Calculated properties

HSE06+D3(BJ) run on C5H11NO2 (#14), at 2 GPa finished: mean electron effective mass = 3.10 electron masses
PET-OMat-S (machine-learned potential) run on Co8TiY3 (#160) finished: bulk modulus = 101 GPa
PET-OMat-S (machine-learned potential) run on GeTaV (#74), -2.4% uniaxial strain along [100] finished: volume = 15.2 Å³ per atom
r²SCAN run on MgPb2S4Zn (#6), on the lattice of Pb2MgZnSe4 (remark: doubtful: a control may not isolate what it is meant to, or may not be quite as described) finished: theoretical smallest direct gap = 2.355 eV
Stillinger-Weber (force field) run on HgSSeZn (#186) finished: volume = 24.0 Å³ per atom
GGA-PBEsol run on Ca2Fe2N3 (#12) finished: formation energy = -0.70 eV per atom
SevenNet-0 (machine-learned potential) run on As3Ga8Sb5 (#156) finished: formation energy = -0.20 eV per atom
r²SCAN-L run on CsO4Rb2Tc (#82) finished: mean electron effective mass = 1.71 electron masses
rVV10 run on V2MoSe6 (P-1), P-1 order finished: density of states within about 0.4 eV of the Fermi level = 0.540 states/eV per atom, energy relative to the C2/m order = 20.46 meV/atom
GGA-PBEsol run on As2La2Pd (#194), at 1.5 GPa finished: volume = 24.1 Å³ per atom
GGA-PBEsol run on CdGa4P4S (#160) finished: mean electron effective mass = 0.14 electron masses
HSE run on CdCu2Se2SiTe2 (#5), -1% uniaxial strain along [001] finished: longest distance from Te to its first shell of neighbours = 2.825 Å, mean transverse strain = 0.378 %